First-principles data

## trigonal barium ruthenium oxide BaRu2O6(10-11) surface [P-31m]
r2SCAN results
valence band maximum below the vacuum level: 5.39 eV